We ran DFT-r2SCAN on Fe<sub>Rh</sub> in BaRh<sub>2</sub>P<sub>2</sub> (space group I4/mmm, #139) (substituted fraction x = 1/10) and found that its DOS near E<sub>F</sub> (about ±0.4 eV) is 0.604 states/eV per atom.
We ran DFT-HSE06 on V<sub>Pd</sub> (q = 0) in Mg<sub>5</sub>Pd (space group P4/mmm, #123) (24 atoms/cell) and found that its DOS near E<sub>F</sub> (about ±0.4 eV) is 0.326 states/eV per atom.
We ran DFT (LDA) on Cu<sub>As</sub> (q = 0) in CuGeAsSe (space group R3m, #160) (28 atoms/cell) and found that its DOS near E<sub>F</sub> (about ±0.4 eV) is 0.250 states/eV per atom.
When Zn<sub>Au</sub> (q = 0) (14-fold site) in Mg<sub>3</sub>Sc<sub>2</sub>Au<sub>2</sub>Zn (space group P-4m2, #115) (32 atoms/cell) is calculated with r2SCAN+SOC, the DOS near E<sub>F</sub> (about ±0.4 eV) is 0.429 states/eV per atom.
We ran DFT-HSE06 on In<sub>Pd</sub> in Ba<sub>3</sub>Sr<sub>2</sub>Pd (space group Immm, #71) (x_In = 25%) and found that its DOS near E<sub>F</sub> (about ±0.4 eV) is 0.972 states/eV per atom.
We ran DFT-r2SCAN on N<sub>i</sub> (q = 0) in Zr<sub>7</sub>C<sub>3</sub>N<sub>4</sub> (space group C2/m, #12) (42 atoms/cell) and found that its DOS near E<sub>F</sub> (about ±0.4 eV) is 0.248 states/eV per atom.
When Y<sub>3</sub>PdZn<sub>3</sub>Si<sub>2</sub> (space group P31m, #157) is calculated with DFT-PBEsol, the DOS near E<sub>F</sub> (about ±0.4 eV) is 0.430 states/eV per atom.
We ran DFT-HSE06 on Sn<sub>Si</sub> (q = 0) (site 2 of 2) in SnSi<sub>2</sub>Ge<sub>3</sub> (space group P2<sub>1</sub>, #4) (24 atoms/cell) and found that its DOS near E<sub>F</sub> (about ±0.4 eV) is 0.034 states/eV per atom.
When AgSn<sub>5</sub> (space group Fmmm, #69) is calculated with DFT-PBEsol, the DOS near E<sub>F</sub> (about ±0.4 eV) is 0.455 states/eV per atom.
When Pt<sub>Rh</sub> (site 2 of 2) in NbRh (space group P2/m, #10) (substituted fraction x = 1/12) is calculated with mBEEF, the DOS near E<sub>F</sub> (about ±0.4 eV) is 0.909 states/eV per atom.
We ran r2SCAN+rVV10 on Hf<sub>3</sub>Ge<sub>2</sub> (space group P4/mbm, #127) and found that its DOS near E<sub>F</sub> (about ±0.4 eV) is 0.602 states/eV per atom.
When V<sub>Bi</sub> (q = 0) (site 1 of 2) in Sr<sub>8</sub>PtBi<sub>5</sub> (space group I-4, #82) (28 atoms/cell) is calculated with HISS, the DOS near E<sub>F</sub> (about ±0.4 eV) is 0.173 states/eV per atom.